Calculated properties

When the Zr-Mo-Ni compound Zr2Mo3Ni (R-3m) is calculated with HSE06, the average volume per atom is 16.9 Å³ per atom.
When the ytterbium platinum boride YbPt3B2 (P6/mmm) is calculated with TPSS, the average DOS within approximately ±0.2 eV of the Fermi level is 0.280 states/eV per atom.
When C8H9N3O2Se2 (P-1) is calculated with r2SCAN+D3(BJ), the ρ is 2.195 g cm⁻³, the average distance from each atom to its closest neighbor is 1.249 Å, the length of lattice vector a is 7.389 Å, the length of lattice vector b is 8.334 Å, the c-axis length is 8.478 Å and the mean radius of the first coordination shell around the selenium site is 1.796 Å.
When RbKCo4Te4 (C2/m) (no spin) is calculated with LDA (remark: doubtful: it includes the strain energy of another functional's geometry), the total energy with respect to the ferromagnetically initialised solution is -13.14 meV per Co atom.
In experiments on CdSnP2 (I-42d), the band gap is 1.17 eV (chalcopyrite, direct, lowest interband transition A). We ran AK13 on chalcopyrite CdSnP2 (I-42d) and found that its calculated bandgap is 1.36 eV.
When the hafnium nitride Hf4N (Cmce) is calculated with r2SCAN, the ρ is 13.14 g cm⁻³, the average distance from each atom to its closest neighbor is 2.218 Å, the length of lattice vector a is 6.369 Å, the length of lattice vector b is 11.24 Å, the c-axis length is 5.139 Å and the mean radius of the first coordination shell around the hafnium site is 2.217 Å.
When the zinc copper aluminum oxide ZnCuAl4O8 (F-43m) (P = 8 GPa) is calculated with AM05, the average DOS within approximately ±0.4 eV of the Fermi level is 0.256 states/eV per atom, the degree of spin polarisation around EF is -63.94 % and the maximum local spin moment is 0.601 Bohr magnetons.
When Cd2Ge3O8 (C2/m) (+2.4% uniaxial deformation along [100], cell otherwise fixed) is calculated with PBEsol, the conduction-band effective mass is 0.22 m0.
We ran GLLB-SC on Pb5SnS3Te3 (P3m1) (+1.2% uniaxial strain along [0001]) and found that its conduction-band effective mass is 0.17 m0.
When the calcium nickel manganese oxide Ca3NiMnO6 (R-3c) (under biaxial strain of -2.4% in the (11-20) plane) is calculated with HSE06 (remark: not the ground state), the E_onset (α = 10 μm⁻¹) is 4.915 eV, the optical reflectance for 589 nm light is 12.19 %, the real part of the complex refractive index at 589 nm is 2.073, the k at 589 nm is 0.000, the real part of the complex refractive index at 193 nm is 2.156 and the k at 193 nm is 0.820.
We ran HISS on the Ni-Cu-Al compound NiCu3Al3 (R3m) and found that its average DOS within approximately ±0.2 eV of the Fermi level is 0.254 states/eV per atom.
When ordered ZrSe1.5Te0.5 (C2/m) ([010] axis strained uniaxially by +1%) is calculated with rev-vdW-DF2, the average volume per atom is 26.7 Å³ per atom.
When the Sc-Ru compound ScRu2 (Fd-3m) is calculated with LDA, the average volume per atom is 15.6 Å³ per atom.
We ran r2SCAN on ZrPt2Se6 (C2/m) (remark: doubtful: it includes the strain energy of another functional's geometry) and found that its heat of formation is -0.78 eV atom⁻¹.
We ran r2SCAN on ordered Hf0.25Zr0.25Ti0.5PdCuAl (I-42m) and found that its average DOS within approximately ±0.4 eV of the Fermi level is 0.423 states/eV per atom.
We ran r2SCAN on the Pu-Rh compound PuRh3 (Pm-3m) (+3.6% (111) biaxial strain, out-of-plane dimension fixed) and found that its average DOS within approximately ±0.2 eV of the Fermi level is 2.723 states/eV per atom, its ⟨vF⟩ is 1.482 10⁵ m/s, its strain energy per atom is 53.95 meV per atom and its mean in-plane stress (negative in compression) is 13.78 GPa.
We ran r2SCAN on the lead cadmium selenide PbCdSe2 (P6_3mc) ([11-20] axis strained uniaxially by -1.5%) and found that its calculated Eg^dir is 1.596 eV.
When the lead magnesium tin sulfide Pb2Mg3SnS6 (P3m1) is calculated with PET-OMat-S (machine-learned potential), the elastic tensor component C44 is 44.38 GPa, the Poisson's ratio νH in the Hill approximation is 0.258, the longitudinal wave speed cL in a polycrystal is 4.596 km/s, the polycrystalline transverse sound velocity is 2.624 km/s and the Debye temperature ΘD from the average sound velocity is 310.3 K.
We ran MACE-MPA-0 (machine-learned potential) on ordered PtSi0.25Ge0.75 (Pm) and found that its lowest zone-center optical phonon frequency (negative if imaginary) is 27.32 cm^-1.
When CrCo (Pm-3m) is calculated with MACE-MPA-0 (machine-learned potential), the average volume per atom is 11.7 Å³ per atom.
When the tin oxide Sn3O4 (P2_1/c) ([001] axis strained uniaxially by -1.5%) is calculated with AK13, the hole eff. mass (directional harmonic avg.) is 3.516 m0.
When the Fe-Mn-Pd compound FeMn6Pd (Pmm2) is calculated with PBEsol+DMFT, the long-time d-shell moment in the paramagnet (maximum over sites) is 0.686 Bohr magnetons, the largest instantaneous d-shell moment m_inst is 2.204 Bohr magnetons and the m*/m_band is 1.728.
We ran PBEsol+D3 on Sr2LaInTe4 (P2/m) and found that its heat of formation is -1.41 eV atom⁻¹.
When the lutetium iron silicide LuFeSi (P-62m) is calculated with PBEsol, the lowest zone-center optical phonon frequency (negative if imaginary) is 95.89 cm^-1.